First-principles data

| Compound | Space group | Theory | B_0 [GPa] |
|---|---|---|---|
| monoclinic Sn5Se6 | C2/m | DFT-PBEsol | 44 |